formula & space group & method & remark & result \\
\hline
CaMg$_{14}$CoO$_{16}$ & Pmmm, #47 & r2SCAN+U & - & bulk/shear modulus ratio 1.32; P-wave velocity V$_P$ 9.34 km s⁻¹; sound velocity v$_T$ (shear mode) 5.73 km s⁻¹; Debye sound velocity v$_D$ 6.32 km s⁻¹; Debye temperature T$_D$ 885 K; minimum lattice contribution to the thermal conductivity 2.6 W/mK \\
Y$_2$Hf$_4$Al$_3$C$_3$ & C2/c, #15 & r²SCAN & - & volume per atom 17.6 Å3/atom \\
Zr$_3$Zn$_2$Al$_4$ & C2/m, #12 & r²SCAN & - & calculated band-gap energy 0.00 eV \\
CsTl$_2$MnI$_8$ & P2/m, #10 & r2SCAN+U+rVV10 & - & abs(m$_{spin}$) on Mn (SOC) 4.53 μ_B; net spin magnetic moment including spin–orbit interaction 4.94 μB per formula unit \\
CaGaSn$_2$ & P4/mmm, #123 & r²SCAN & - & EFG tensor eigenvalue V$_{zz}$ for Ca 0.16 ×10²¹ V/m²; (V$_{xx}$ − V$_{yy}$)/V$_{zz}$ at the Ca site 0.00; modulus of the calcium nuclear quadrupole coupling e²Qq/h 0.154 MHz; highest Ca NQR frequency 0.033 MHz; EFG tensor eigenvalue V$_{zz}$ for Ga 3.96 ×10²¹ V/m²; (V$_{xx}$ − V$_{yy}$)/V$_{zz}$ at the Ga site 0.00 \\
Hf2V2GeSi & P4mm & r²SCAN & - & interband part of Im ε(ω) at a photon energy of 0.5 eV 47; interband part of Im ε(ω) at a photon energy of 0.75 eV 33; interband part of Im ε(ω) at a photon energy of 1 eV 30; interband part of Im ε(ω) at a photon energy of 1.25 eV 31; interband part of Im ε(ω) at a photon energy of 1.5 eV 29; interband part of Im ε(ω) at a photon energy of 2 eV 23 \\
NaBaB$_5$O$_9$ & P2$_1$/c, #14 & r²SCAN & - & B$_0$ 36 GPa \\
Rb$_4$SrU$_3$S$_{12}$ & Im$\bar{3}$m, #229 & r2SCAN+rVV10 & - & average Bader charge of Rb 0.85 e; average Bader charge of Sr 1.50 e; average Bader charge of U 2.18 e; average Bader charge of S -0.95 e \\
Ag$_2$PdCl$_4$ & Cmce, #64 & r²SCAN & elastically unstable & elastic stiffness constant C$_{44}$ 9.5 GPa; elastic stiffness constant C$_{55}$ 6.2 GPa; elastic stiffness constant C$_{66}$ -5.3 GPa \\
Zr$_2$V$_3$Ru & P6$_3$/mmc, #194 & r²SCAN & - & closest V–Ru contact distance 2.56 Å; closest Zr–V contact distance 2.95 Å \\
MgInGa$_6$ & Pmm2, #25 & r²SCAN & - & heat of formation 0.04 eV/atom \\
RhAs$_2$ & Pnnm, #58 & r²SCAN & - & interband part of Im ε(ω) at a photon energy of 3 eV 20; interband part of Im ε(ω) at a photon energy of 5 eV 10 \\